DFT results

CuV₅O₁₂ (space group C2) was studied in r2SCAN+U, where its cell volume per atom equals 13 A^3/atom.